CdPb3Te4 (R-3m, no. 166), (11-20) slab, 6.7 Å film
functional: DFT-HSE06
computed band gap: 0.9 eV

Pd5Sn (C2/m)
functional: HSE12
computed band gap: 0.0 eV

Ir4FeIn3O14 (R-3m, no. 166)
functional: DFT-PBEsol
computed band gap: 0.0 eV

Cu2SiSSe2 (Cmc21, no. 36)
functional: DFT-r2SCAN
computed band gap: 1.1 eV

BiTi3 (I4/mcm, no. 140), (100) slab, 10.7 Å film
functional: DFT-HSE06
computed band gap: 0.0 eV
measured: bulk BiTi3 (phase not stated): band gap 0 eV (a metal, no gap)

NbTa2P3, slab cut parallel to the (10-10) plane, about 10 Å thick ({11-20} on the underlying hexagonal axes), with W for the outermost Ta
functional: DFT-PBEsol
computed band gap: 0.0 eV

CrAl (Imma)
functional: DFT-HSE06
computed band gap: 0.0 eV

In5AgAu3 (I-4m2, no. 119), (100) slab, 9.2 Å film
functional: vdW-DF3-opt2
computed band gap: 0.0 eV

InAu (P63/mmc, no. 194), (10-10) slab, 3.7 Å film
functional: DFT-r2SCAN
computed band gap: 0.0 eV
measured: bulk InAu (phase not stated): band gap 0 eV (a metal, no gap)

trigonal K2SiH6, (11-20) slab, 5.3 Å film
functional: HISS
computed band gap: 2.7 eV

Ta4CaNa3N8 (R-3m, no. 166)
functional: BEEF-vdW
computed band gap: 0.0 eV

HgCd2S2Se (Imm2, no. 44), (010) slab, 4.2 Å film
functional: mBEEF
computed band gap: 1.9 eV